Simulation summary

TiV3Pd8 (C2/m)
functional: optPBE-vdW
remark: doubtful: it includes the strain energy of another functional's geometry
formation energy referenced to the Immm phases of VPd2 and TiPd2: 2.083 meV per atom